Simulation summary

## Ag2 Al1 Ga1 S4 (space group I-4)
r2SCAN results
G: 20 GPa
modulus of elasticity: 55 GPa

## Be1 Cs1 Sc1 Se3 (space group Cmcm)
r2SCAN results
G: 21 GPa
modulus of elasticity: 51 GPa

## Au1 Ge1 Sc1 (space group P63mc)
r2SCAN results
G: 51 GPa
modulus of elasticity: 132 GPa

## Li6 N4 Os1 (space group P42/nmc)
PBEsol results
G: 66 GPa
modulus of elasticity: 157 GPa